DFT results

At the SCAN level, CsBiF4 (C2) (remark: doubtful) shows a hole effective mass (harmonic mean over directions) of 2.432 m0.